Calculated properties

[ωB97X-D3(BJ)] gaseous Rh(OAc)2⁺, singlet, cation of: bis(acetato)rhodium (remark: a ground state's spin is unsure): minimum Rh–O distance between central atom and ligand = 1.928 Å, maximum Rh–O distance (central atom to ligand) = 2.021 Å, min ∠O-Rh-O = 65 °, largest ∠O–Rh–O = 169 °